{"compound": "ordered Zr0.5Ti0.5S2", "space_group": "P-3m1, no. 164", "system": "ε_biax = -2.25% in the (0001) plane", "method": "MGGAC", "theoretical band-gap energy [eV]": 0.69}
{"compound": "Si6CSn2Ge3", "space_group": "C2, no. 5", "system": "ε_biax = +1.6% in the (001) plane", "method": "SevenNet-0 (machine-learned potential)", "remark": "without LO-TO splitting", "highest Γ-point phonon frequency [1/cm]": 560}
{"compound": "Ta4CuNiAl4", "space_group": "Amm2, no. 38", "method": "PET-OMat-S (machine-learned potential)", "lowest optical phonon frequency at Γ (imaginary shown as negative) [1/cm]": 81.69}
{"compound": "W3SnSe4Te4", "space_group": "Pmm2, no. 25", "method": "rVV10", "formation energy from the elements [eV/atom]": -0.03}
{"compound": "CaHf2Ir2", "space_group": "I4/mmm, no. 139", "system": "same cell size and shape as CaNb2Ir2", "method": "DFT-HSE06", "D(E) averaged from about 0.2 eV below to about 0.2 eV above E_F [states/eV per atom]": 0.537}
{"compound": "YNiHgGe2", "space_group": "I-4m2", "system": "on the lattice of YNiHgSi2", "method": "LDA (VWN)", "theoretical band-gap energy [eV]": 0.00}
{"compound": "Hf3BN2", "space_group": "Immm, no. 71", "system": "ε_biax = -1.5% in the (001) plane", "method": "CHGNet 0.3.0 (machine-learned potential)", "lowest optical phonon frequency at Γ (imaginary shown as negative) [1/cm]": 93.93}
{"compound": "NaCaCdSb", "space_group": "F-43m", "method": "SCAN+rVV10", "remark": "doubtful: the gap is so narrow that the bands may be inverted", "hole effective mass m_h* harmonically averaged over directions [m_0]": 0.139}
{"compound": "Ni3Cu", "space_group": "I4/mmm", "method": "EAM (force field)", "V/N [Å^3/atom]": 11.1}
{"compound": "niobium arsenide", "space_group": "I41md, no. 109", "method": "DFT-PBEsol", "lowest optical phonon frequency at Γ (imaginary shown as negative) [1/cm]": 149.7}
{"compound": "NbRuSi", "space_group": "P-6m2", "method": "DFT-r2SCAN", "density ρ [g/cm3]": 8.322, "average distance from each atom to its closest neighbor [Å]": 2.555, "cell length a [Å]": 4.192, "c-axis length [Å]": 2.912, "⟨d_NN⟩ (Si site, 3-fold coordination) [Å]": 2.420}
{"compound": "Mg2Cd2BeTe5", "space_group": "R3m, no. 160", "method": "DFT-r2SCAN", "lowest optical phonon frequency at Γ (imaginary shown as negative) [1/cm]": 21.67, "κ_lat ⊥ c at room temperature [W m-1 K-1]": 3.590}
{"compound": "BiInSe3", "space_group": "P21/m, no. 11", "method": "DFT (LDA)", "formation energy from the elements [eV/atom]": -0.39}
{"compound": "Be2Zn3SSe4", "space_group": "R3m", "system": "at 6 GPa", "method": "r²SCAN+rVV10", "theoretical smallest direct gap [eV]": 2.741}
{"compound": "Ga4Cd", "space_group": "C2/m, no. 12", "method": "DFT-PBEsol", "V/N [Å^3/atom]": 19.6}
{"compound": "zinc-blende cadmium selenide", "space_group": "F-43m, no. 216", "system": "uniaxial strain ∥ [110]: +1.5%", "method": "DFT (LDA)", "theoretical band-gap energy [eV]": 0.33, "measured": "unstrained CdSe (zincblende, F-43m): band gap 1.7 eV (300 K)"}